Relaxed structures from a DFT study of interstitial H near the interface of Al2O3 on In-terminated InP(001)

They can include metastable forms and reference structures, such as a clean host or a free molecule. Learned potentials proposed many of the starting structures, and made any amorphous part.

A periodic cell (Al58H3In56O98P48, charge +1), relaxed in r2SCAN:
263
Lattice="11.8136 0 0 0 11.8136 0 0.3338 0.4991 31.6408" pbc="T T T"
In 0.526 0.143 0.043
In 8.989 3.032 0.099
In 2.792 3.312 0.142
In 11.516 6.287 0.143
O 7.881 10.859 0.106
In 6.04 0.036 0.4
In 8.926 9.232 0.866
In 2.939 9.075 0.988
P 4.513 4.768 1.53
P 7.383 1.794 1.667
P 10.287 4.632 1.668
P 1.629 1.703 1.765
P 1.349 7.405 1.834
P 7.332 7.481 1.757
P 10.64 10.798 1.846
P 4.558 10.626 2.031
In 8.871 0.271 3.13
In 0.117 3.235 3.054
In 5.853 3.266 3.115
In 3.061 6.076 3.204
In 8.882 6.104 3.231
In 5.985 8.978 3.348
In 0.039 9.114 3.287
In 2.989 0.315 3.377
P 10.582 1.607 4.544
P 4.527 1.787 4.743
P 1.543 4.625 4.68
P 7.339 4.681 4.699
P 10.356 7.599 4.708
P 7.486 10.569 4.691
P 4.413 7.593 4.766
P 1.579 10.524 4.774
H 10.07 2.592 5.437
In 0.067 6.142 6.141
In 0.111 0.177 6.231
In 5.958 0.214 6.156
In 2.997 3.197 6.221
In 5.906 6.166 6.236
In 8.922 9.094 6.207
In 3.007 9.081 6.283
In 8.519 3.496 6.555
P 1.524 1.717 7.692
P 4.463 4.663 7.71
P 10.398 4.71 7.707
P 1.499 7.594 7.698
P 7.423 7.637 7.683
P 4.496 10.588 7.697
P 10.383 10.573 7.687
P 7.368 1.649 7.761
In 2.997 0.237 9.18
In 8.941 0.218 9.213
In 5.897 3.192 9.234
In 11.849 3.171 9.188
In 2.989 6.139 9.183
In 8.911 6.204 9.201
In 5.953 9.104 9.186
In 11.849 9.09 9.175
P 1.491 4.686 10.643
P 7.435 4.687 10.633
P 4.484 7.6 10.644
P 1.498 10.58 10.639
P 4.443 1.71 10.681
P 10.393 1.706 10.674
P 10.397 7.631 10.683
P 7.435 10.567 10.658
In 5.983 0.264 12.133
In 2.961 3.219 12.123
In 8.921 3.226 12.118
In 2.961 9.062 12.077
In 11.857 0.219 12.183
In 11.855 6.138 12.182
In 5.976 6.152 12.158
In 8.898 9.09 12.152
P 4.459 10.54 13.48
P 1.486 1.781 13.607
P 7.455 1.774 13.581
P 4.472 4.661 13.589
P 1.512 7.643 13.635
P 10.342 10.558 13.638
P 10.39 4.647 13.651
P 7.486 7.585 13.654
In 3.031 0.25 14.916
In 5.984 9.174 14.982
In 8.911 0.308 15.091
In 5.932 3.184 15.088
In 2.997 6.125 15.065
In 11.761 9.03 15.142
In 11.829 3.191 15.205
In 8.945 6.081 15.194
P 4.606 7.588 16.448
P 1.411 10.742 16.37
P 4.631 1.471 16.453
P 7.275 10.77 16.474
P 7.42 4.575 16.648
P 1.559 4.702 16.6
P 10.399 1.647 16.683
P 10.486 7.45 16.753
In 2.97 9.123 17.457
In 8.815 9.125 17.556
In 3.033 2.93 17.66
In 6.316 6.436 17.973
In 0.329 0.412 18.198
In 8.83 2.99 18.191
O 1.476 7.959 18.351
In 6.028 0.345 18.471
In 0.479 6.163 18.478
O 7.283 8.117 18.604
O 1.489 2.025 18.78
O 7.76 1.399 19.148
O 4.423 3.31 19.151
H 9.591 4.084 19.294
O 2.639 10.159 19.305
O 8.589 10.251 19.365
O 3.33 5.979 19.662
Al 1.277 9.002 19.742
O 4.283 0.677 19.751
O 5.598 10.246 19.803
O 0.665 4.587 19.913
Al 7.107 9.3 19.926
Al 4.558 4.817 19.995
O 6.034 5.821 19.968
O 11.377 9.335 19.976
O 11.516 11.778 20.118
Al 1.081 2.907 20.24
Al 10.066 10.661 20.331
Al 3.94 10.842 20.323
O 11.696 6.939 20.623
Al 4.339 2.224 20.743
Al 7.92 1.411 20.962
O 11.363 2.462 20.998
O 6.208 2.167 21.124
Al 3.036 6.796 21.14
O 2.227 8.32 21.088
O 2.556 2.92 21.223
O 9.486 0.448 21.34
Al 0.396 5.487 21.4
O 7.112 8.234 21.387
Al 6.154 6.712 21.539
Al 10.921 8.332 21.491
O 4.708 4.008 21.582
O 9.528 9.547 21.612
O 8.485 3.055 21.696
Al 11.328 0.8 21.811
O 3.145 10.633 21.985
Al 10.211 3.252 22.129
Al 6.646 3.669 22.121
O 2.062 5.637 22.134
O 4.49 6.896 22.135
O 7.254 11.942 22.138
O 4.227 1.159 22.339
O 10.872 4.881 22.399
O 1.2 0.894 22.547
Al 3.018 4.061 22.587
O 6.868 5.434 22.552
O 9.816 7.38 22.625
Al 2.119 9.242 22.619
Al 8.426 8.567 22.681
O 0.298 9.055 22.666
Al 5.902 1.06 22.809
Al 8.9 11.514 23.015
Al 2.81 12.114 22.996
O 10.795 11.466 23.225
O 10.924 2.285 23.438
O 6.435 2.672 23.573
Al 10.188 6.015 23.644
O 1.561 3.712 23.76
O 2.839 8.089 23.783
O 4.098 4.729 23.871
O 8.495 9.979 23.866
Al 0.989 2.027 23.954
Al 3.772 6.547 23.971
O 7.565 7.7 24.024
Al 11.727 10.216 23.974
O 8.752 1.114 24.158
Al 7.161 6.014 24.249
O 1.744 10.325 24.232
O 8.873 5.189 24.446
O 2.741 1.211 24.542
O 6.08 0.43 24.584
O 11.667 6.352 24.588
Al 7.251 1.74 24.807
Al 1.128 5.093 24.863
O 5.274 6.836 24.85
Al 10.229 1.628 25.09
Al 2.36 8.965 25.248
Al 8.132 8.95 25.292
O 12.016 1.422 25.411
Al 4.989 4.519 25.377
O 6.724 4.751 25.419
O 2.564 5.942 25.384
O 10.953 9.555 25.409
O 6.324 9.561 25.584
O 9.401 7.586 25.757
Al 8.455 4.125 25.893
Al 11.322 7.756 25.867
O 10.149 3.308 25.975
Al 5.373 8.157 26.042
Al 6.043 11.234 26.048
Al 3.655 1.369 26.051
O 4.573 2.936 26.125
O 7.757 2.497 26.26
O 0.998 4.268 26.448
O 1.205 8.306 26.383
O 3.695 8.736 26.36
O 9.689 0.462 26.489
O 4.529 11.79 26.746
O 8.553 9.719 26.903
Al 10.23 10.513 26.877
Al 0.721 0.961 26.987
O 4.467 5.302 26.999
Al 2.586 5.071 27.131
Al 11.37 3.577 27.231
O 11.06 6.521 27.189
Al 9.295 6.636 27.234
O 6.532 7.449 27.242
O 12.033 11.16 27.23
O 2.361 1.42 27.301
O 8.613 5.04 27.437
O 6.902 12.074 27.402
Al 8.386 1.283 27.588
Al 2.569 8.067 27.74
Al 4.787 3.625 27.884
O 11.52 1.985 28.046
O 1.902 6.406 28.106
Al 5.526 6.311 28.25
Al 7.638 8.851 28.256
O 3.044 3.776 28.366
O 10.787 9.416 28.416
Al 12.06 6.12 28.541
O 4.13 7.527 28.538
Al 5.357 12.143 28.518
O 4.865 2.053 28.616
O 6.131 4.612 28.64
O 6.074 9.681 28.635
O 8.82 7.466 28.662
O 8.551 2.669 28.776
O 11.64 4.419 28.816
Al 0.392 10.349 28.759
Al 3.048 1.901 28.921
Al 7.86 4.248 28.897
O 1.981 9.506 28.851
O 9.194 12.113 29.032
O 3.663 11.932 29.339
Al 10.646 1.206 29.406
Al 5.152 8.541 29.562
Al 10 8.388 29.671
O 11.457 7.099 29.795
O 8.462 9.532 29.783
O 6.103 7.082 29.922
O 11.787 11.7 29.889
Al 3.001 10.486 29.964
Al 8.023 11.202 29.985
O 6.425 12.02 30.005
O 1.745 2.154 30.147
Al 0.561 3.486 30.155
O 8.115 4.835 30.605
O 10.915 2.464 30.724
O 4.155 9.359 30.712
H 4.356 3.041 30.82
O 1.278 4.73 31.187
O 10.382 8.435 31.427
O 2.099 10.821 31.432
In 6.797 6.213 31.629

A periodic cell (Al58H3In56O98P48, charge +1), relaxed in r2SCAN:
263
Lattice="11.8136 0 0 0 11.8136 0 0.3338 0.4991 31.6408" pbc="T T T"
In 0.512 0.147 0.05
In 8.981 3.039 0.115
In 11.511 6.285 0.146
O 7.873 10.856 0.099
In 2.748 3.292 0.191
In 6.046 0.049 0.402
In 8.908 9.227 0.863
In 2.94 9.09 0.989
P 4.509 4.757 1.511
P 7.401 1.781 1.682
P 10.278 4.643 1.675
P 7.303 7.492 1.749
P 1.531 1.726 1.821
P 1.353 7.414 1.83
P 10.634 10.783 1.816
P 4.546 10.651 2.034
In 5.87 3.276 3.101
In 8.96 0.303 3.155
In 11.806 3.214 3.171
In 3.073 6.076 3.178
In 8.846 6.099 3.213
In 5.975 8.997 3.345
In 0.048 9.137 3.27
In 2.966 0.342 3.37
P 4.527 1.797 4.735
P 10.336 1.777 4.726
P 1.549 4.646 4.666
P 7.345 4.667 4.698
P 10.348 7.615 4.675
P 7.496 10.584 4.667
P 4.41 7.598 4.764
P 1.535 10.58 4.784
In 5.987 0.232 6.144
In 0.136 6.249 6.092
In 11.832 0.278 6.183
In 2.987 3.2 6.21
In 8.761 3.163 6.159
In 5.906 6.12 6.202
In 3.006 9.125 6.247
In 8.946 9.128 6.172
H 11.318 3.695 6.693
P 10.536 4.548 7.522
P 7.422 7.643 7.628
P 1.535 1.703 7.7
P 7.409 1.685 7.711
P 4.455 4.665 7.702
P 1.536 7.636 7.703
P 4.519 10.593 7.675
P 10.388 10.591 7.677
In 11.865 9.128 9.143
In 3.021 0.228 9.163
In 8.92 0.229 9.173
In 5.922 3.174 9.152
In 3.004 6.147 9.172
In 5.954 9.116 9.171
In 0.104 3.144 9.261
In 8.7 6.373 9.368
P 7.432 4.635 10.644
P 4.507 7.596 10.64
P 1.518 10.58 10.639
P 7.453 10.56 10.649
P 4.477 1.713 10.654
P 10.396 1.683 10.675
P 1.531 4.7 10.67
P 10.442 7.623 10.666
In 5.994 0.259 12.117
In 3.001 3.202 12.119
In 8.958 3.203 12.136
In 2.976 9.058 12.072
In 8.914 9.094 12.15
In 11.875 0.213 12.182
In 5.975 6.147 12.172
In 11.876 6.121 12.205
P 4.473 10.538 13.475
P 1.504 1.78 13.602
P 7.464 1.763 13.579
P 4.49 4.648 13.602
P 1.527 7.643 13.638
P 7.505 7.579 13.647
P 10.364 10.547 13.638
P 10.401 4.641 13.665
In 3.043 0.243 14.914
In 5.998 9.171 14.978
In 8.921 0.297 15.089
In 5.952 3.172 15.1
In 3.008 6.119 15.069
In 11.848 3.18 15.211
In 8.954 6.078 15.205
In 11.776 9.022 15.152
P 4.618 7.587 16.445
P 1.423 10.74 16.371
P 4.639 1.464 16.456
P 7.286 10.764 16.473
P 1.571 4.698 16.603
P 10.409 1.636 16.68
P 7.433 4.571 16.656
P 10.497 7.446 16.76
In 2.982 9.121 17.462
In 8.825 9.121 17.562
In 3.04 2.921 17.665
In 6.322 6.432 17.977
In 0.337 0.403 18.205
In 8.843 2.98 18.195
O 1.481 7.961 18.348
In 6.032 0.342 18.478
In 0.497 6.158 18.487
O 7.288 8.115 18.603
O 1.49 2.023 18.78
O 7.764 1.395 19.148
O 4.426 3.31 19.152
H 9.61 4.075 19.29
O 2.642 10.159 19.304
O 8.59 10.252 19.364
O 3.323 5.976 19.663
Al 1.279 9.001 19.741
O 4.282 0.677 19.75
O 5.6 10.248 19.799
O 0.666 4.582 19.916
Al 7.11 9.299 19.926
Al 4.554 4.816 19.998
O 6.029 5.822 19.967
O 11.377 9.332 19.971
O 11.519 11.776 20.122
Al 1.081 2.903 20.243
Al 10.067 10.661 20.334
Al 3.941 10.843 20.325
O 11.7 6.936 20.622
Al 4.34 2.222 20.747
Al 7.92 1.409 20.964
O 11.362 2.46 20.997
O 6.208 2.165 21.121
Al 3.034 6.794 21.143
O 2.227 8.32 21.086
O 2.557 2.917 21.224
O 9.486 0.445 21.339
Al 0.395 5.483 21.404
O 7.111 8.233 21.385
Al 6.152 6.711 21.542
Al 10.921 8.329 21.49
O 4.707 4.005 21.583
O 9.527 9.541 21.607
O 8.484 3.054 21.694
Al 11.327 0.802 21.82
O 3.145 10.631 21.984
Al 10.21 3.25 22.13
Al 6.645 3.666 22.123
O 2.061 5.634 22.135
O 4.488 6.893 22.134
O 7.253 11.938 22.136
O 4.226 1.154 22.339
O 10.869 4.878 22.401
O 1.201 0.893 22.549
Al 3.016 4.059 22.591
O 6.866 5.431 22.551
O 9.816 7.377 22.623
Al 2.118 9.24 22.619
Al 8.426 8.563 22.68
O 0.297 9.054 22.664
Al 5.901 1.054 22.812
Al 8.898 11.511 23.017
Al 2.81 12.11 23.001
O 10.793 11.46 23.224
O 10.924 2.276 23.434
O 6.435 2.666 23.571
Al 10.185 6.014 23.648
O 1.558 3.71 23.76
O 2.836 8.087 23.782
O 4.097 4.727 23.872
O 8.494 9.975 23.862
Al 0.991 2.023 23.959
Al 3.767 6.545 23.976
O 7.561 7.697 24.02
Al 11.726 10.212 23.975
O 8.751 1.113 24.155
Al 7.157 6.012 24.25
O 1.744 10.325 24.228
O 8.868 5.185 24.444
O 2.739 1.212 24.544
O 6.08 0.424 24.583
O 11.665 6.35 24.588
Al 7.25 1.736 24.808
Al 1.125 5.09 24.867
O 5.271 6.834 24.851
Al 10.227 1.626 25.092
Al 2.358 8.964 25.248
Al 8.128 8.948 25.291
O 12.013 1.42 25.412
Al 4.984 4.52 25.382
O 6.72 4.748 25.418
O 2.562 5.941 25.384
O 10.95 9.553 25.407
O 6.32 9.559 25.58
O 9.399 7.582 25.752
Al 8.452 4.123 25.893
Al 11.32 7.756 25.868
O 10.148 3.308 25.97
Al 5.37 8.156 26.043
Al 3.647 1.372 26.059
O 4.567 2.937 26.13
Al 6.036 11.232 26.051
O 7.756 2.495 26.257
O 1.202 8.306 26.381
O 3.692 8.737 26.359
O 9.684 0.459 26.485
O 0.996 4.266 26.45
O 4.522 11.791 26.745
O 8.55 9.716 26.9
Al 10.226 10.512 26.878
Al 0.715 0.962 26.993
O 4.463 5.303 27.002
Al 2.583 5.07 27.138
Al 11.364 3.578 27.233
O 11.058 6.521 27.189
Al 9.293 6.634 27.232
O 6.531 7.447 27.238
O 12.029 11.16 27.23
O 2.354 1.426 27.308
O 8.611 5.038 27.435
O 6.895 12.076 27.4
Al 8.382 1.28 27.588
Al 2.565 8.07 27.743
Al 4.783 3.627 27.89
O 11.509 1.986 28.046
O 1.898 6.408 28.105
Al 5.524 6.313 28.253
Al 7.634 8.848 28.255
O 3.041 3.779 28.375
O 10.781 9.417 28.416
Al 12.057 6.122 28.545
O 4.127 7.531 28.536
Al 5.35 12.147 28.521
O 4.859 2.057 28.622
O 6.129 4.614 28.642
O 6.069 9.681 28.627
O 8.817 7.464 28.658
O 8.548 2.667 28.77
O 11.633 4.422 28.815
Al 0.385 10.352 28.761
Al 3.041 1.906 28.933
Al 7.859 4.247 28.898
O 1.975 9.509 28.852
O 9.187 12.11 29.028
O 3.655 11.935 29.336
Al 10.633 1.21 29.409
Al 5.148 8.546 29.561
Al 9.995 8.386 29.671
O 11.46 7.107 29.795
O 8.455 9.53 29.778
O 6.102 7.087 29.917
O 11.779 11.704 29.887
Al 2.995 10.491 29.965
Al 8.014 11.2 29.982
O 6.417 12.02 30.005
O 1.73 2.155 30.155
Al 0.546 3.489 30.16
O 8.113 4.835 30.603
O 10.901 2.469 30.724
O 4.151 9.365 30.71
H 4.304 2.958 30.896
O 1.263 4.737 31.185
O 10.361 8.42 31.429
O 2.099 10.835 31.433
In 6.791 6.211 31.623

A periodic cell (Al58H3In56O98P48, net moment 1 μB), relaxed in r2SCAN:
263
Lattice="11.8136 0 0 0 11.8136 0 0.3338 0.4991 31.6408" pbc="T T T"
O 7.903 10.86 0.072
In 9.04 3.086 0.179
In 2.787 3.385 0.226
In 11.504 6.304 0.172
In 6.074 0.046 0.384
In 8.915 9.237 0.915
In 2.923 9.105 0.989
P 4.453 4.882 1.57
P 7.369 1.83 1.676
P 10.289 4.687 1.741
P 1.572 1.714 1.751
P 7.255 7.559 1.785
P 1.319 7.456 1.862
P 10.615 10.84 1.863
P 4.544 10.674 2.017
In 0.119 3.264 3.091
In 5.795 3.331 3.074
In 8.838 0.302 3.153
In 2.993 6.093 3.25
In 8.815 6.184 3.225
In 11.824 9.161 3.304
In 2.965 0.357 3.357
In 5.987 9.063 3.382
P 10.556 1.642 4.568
P 4.495 1.835 4.739
P 7.301 4.717 4.695
P 10.32 7.645 4.729
P 1.486 4.664 4.753
P 4.383 7.648 4.774
P 1.568 10.565 4.785
P 7.454 10.652 4.761
H 10.063 2.621 5.482
In 0.095 0.212 6.235
In 5.919 0.291 6.184
In 2.978 3.234 6.234
In 5.875 6.211 6.223
In 11.824 6.188 6.174
In 8.893 9.141 6.223
In 2.99 9.118 6.294
In 8.484 3.544 6.546
P 1.504 1.75 7.711
P 4.447 4.703 7.724
P 10.354 4.744 7.738
P 1.472 7.637 7.718
P 7.397 7.669 7.696
P 4.47 10.634 7.719
P 10.368 10.612 7.707
P 7.345 1.709 7.792
In 2.973 0.272 9.196
In 8.921 0.259 9.215
In 11.826 3.205 9.191
In 2.966 6.176 9.183
In 8.875 6.242 9.218
In 5.931 9.142 9.187
In 11.83 9.13 9.189
In 5.879 3.244 9.253
P 4.428 1.746 10.696
P 10.377 1.739 10.689
P 1.473 4.718 10.653
P 7.414 4.727 10.668
P 4.467 7.632 10.654
P 10.377 7.663 10.697
P 1.48 10.613 10.664
P 7.42 10.6 10.667
In 5.969 0.295 12.135
In 2.944 3.251 12.129
In 8.908 3.257 12.127
In 2.946 9.09 12.083
In 11.837 0.252 12.193
In 5.953 6.191 12.173
In 11.838 6.168 12.184
In 8.882 9.123 12.158
P 4.449 10.566 13.488
P 1.474 1.808 13.619
P 7.446 1.798 13.59
P 4.457 4.688 13.601
P 1.5 7.667 13.645
P 10.381 4.673 13.664
P 7.475 7.615 13.668
P 10.327 10.585 13.653
In 3.019 0.273 14.919
In 5.973 9.2 14.988
In 8.901 0.337 15.101
In 5.921 3.207 15.087
In 2.982 6.148 15.072
In 11.75 9.052 15.144
In 11.82 3.215 15.211
In 8.933 6.104 15.199
P 1.403 10.759 16.377
P 4.632 1.485 16.45
P 4.6 7.607 16.451
P 7.273 10.786 16.484
P 1.555 4.719 16.609
P 10.396 1.669 16.693
P 7.412 4.591 16.653
P 10.484 7.465 16.758
In 2.961 9.138 17.455
In 8.813 9.137 17.557
In 3.035 2.943 17.655
In 6.305 6.45 17.974
In 0.321 0.422 18.205
In 8.827 3.011 18.198
O 1.481 7.961 18.356
In 6.034 0.353 18.468
In 0.472 6.171 18.485
O 7.283 8.125 18.604
O 1.499 2.027 18.774
O 7.776 1.399 19.141
O 4.43 3.306 19.147
H 9.585 4.113 19.295
O 2.647 10.156 19.312
O 8.601 10.248 19.374
O 4.288 0.67 19.74
O 3.351 5.977 19.664
Al 1.289 8.999 19.751
O 5.607 10.242 19.813
O 0.686 4.586 19.911
Al 7.116 9.301 19.933
Al 4.573 4.809 19.995
O 6.047 5.816 19.966
O 11.388 9.327 19.985
O 11.53 11.772 20.125
Al 1.093 2.904 20.236
Al 10.082 10.656 20.34
Al 3.952 10.836 20.325
O 11.707 6.931 20.625
Al 4.348 2.215 20.736
Al 7.936 1.396 20.955
O 11.37 2.457 20.974
O 6.22 2.15 21.11
Al 3.055 6.788 21.145
O 2.238 8.309 21.093
O 2.568 2.911 21.22
O 9.5 0.438 21.341
Al 0.415 5.479 21.401
O 7.127 8.224 21.385
Al 6.17 6.702 21.54
Al 10.934 8.326 21.497
O 4.723 3.992 21.578
O 9.539 9.543 21.621
O 8.496 3.043 21.685
Al 11.336 0.805 21.83
O 3.163 10.614 21.988
Al 10.224 3.243 22.115
Al 6.656 3.65 22.116
O 2.081 5.626 22.133
O 4.508 6.887 22.139
O 7.263 11.914 22.113
O 4.239 1.139 22.32
O 10.89 4.867 22.394
O 1.219 0.876 22.538
O 6.878 5.414 22.541
Al 3.032 4.048 22.588
O 9.832 7.368 22.622
Al 2.132 9.227 22.627
Al 8.437 8.55 22.683
O 0.312 9.043 22.671
Al 5.914 1.034 22.79
Al 8.908 11.484 23.008
Al 2.827 12.097 22.99
O 10.802 11.445 23.235
O 10.947 2.239 23.395
O 6.445 2.642 23.558
Al 10.209 6.005 23.643
O 1.574 3.696 23.755
O 2.852 8.071 23.788
O 4.115 4.711 23.868
O 8.495 9.956 23.87
Al 1.023 2.003 23.954
Al 3.785 6.529 23.983
O 7.573 7.672 24.013
Al 11.74 10.199 23.987
O 8.754 1.102 24.128
Al 7.182 5.985 24.239
O 1.761 10.31 24.233
O 8.889 5.154 24.403
O 2.761 1.207 24.526
O 6.087 0.392 24.554
O 11.691 6.329 24.583
Al 7.251 1.708 24.796
Al 1.15 5.07 24.873
O 5.284 6.802 24.868
Al 10.254 1.578 25.05
Al 8.137 8.914 25.296
Al 2.376 8.952 25.255
O 12.036 1.371 25.388
Al 5.008 4.512 25.382
O 6.75 4.714 25.397
O 2.59 5.915 25.395
O 10.965 9.52 25.41
O 6.323 9.52 25.578
O 9.42 7.538 25.734
Al 8.491 4.079 25.84
O 10.181 3.267 25.906
Al 11.346 7.731 25.867
Al 6.023 11.195 26.017
Al 3.655 1.359 26.051
O 4.596 2.914 26.112
Al 5.379 8.12 26.072
O 7.774 2.459 26.248
O 1.013 4.243 26.446
O 1.223 8.278 26.376
O 3.706 8.725 26.366
O 9.701 12.21 26.422
O 4.516 11.761 26.716
O 8.561 9.667 26.903
Al 10.241 10.469 26.893
Al 0.714 0.939 26.992
O 4.505 5.274 27.016
Al 11.365 3.562 27.213
Al 2.607 5.05 27.152
O 11.089 6.509 27.192
Al 9.324 6.599 27.224
O 6.571 7.404 27.231
O 12.036 11.134 27.232
O 2.359 1.409 27.292
O 8.696 4.974 27.38
O 6.889 12.036 27.355
Al 8.413 1.174 27.515
Al 2.576 8.051 27.752
Al 4.829 3.588 27.877
O 11.503 1.972 28.01
O 1.91 6.387 28.117
Al 5.59 6.255 28.263
Al 7.639 8.79 28.257
O 3.08 3.752 28.357
O 10.786 9.397 28.432
O 4.153 7.494 28.515
Al 5.352 12.104 28.505
O 4.874 2.016 28.605
O 6.244 4.521 28.574
Al 12.067 6.104 28.565
O 6.072 9.626 28.634
O 8.795 2.555 28.682
O 8.84 7.42 28.65
Al 7.993 4.122 28.819
O 11.653 4.399 28.801
Al 0.362 10.373 28.794
Al 3.05 1.891 28.92
O 1.958 9.495 28.85
O 9.173 11.995 28.951
O 3.664 11.902 29.317
Al 10.493 1.304 29.355
Al 5.157 8.484 29.58
Al 9.993 8.362 29.686
O 11.449 7.082 29.814
O 8.438 9.464 29.788
O 6.114 7.014 29.908
O 11.697 11.752 29.864
Al 2.996 10.462 29.954
Al 8.016 11.14 29.966
O 6.432 11.991 29.981
O 1.736 2.144 30.123
Al 0.56 3.479 30.162
O 8.318 4.726 30.452
O 10.904 2.478 30.733
O 4.138 9.324 30.706
H 4.305 3.092 30.851
O 1.257 4.739 31.187
O 10.372 8.447 31.444
O 2.07 10.829 31.4
In 0.805 0.659 31.63
In 6.956 6.102 31.578
